Simulation summary

tetragonal Ba2MnPt3Sn4 [P-4m2] by r2SCAN -> density 9.38 g/cm³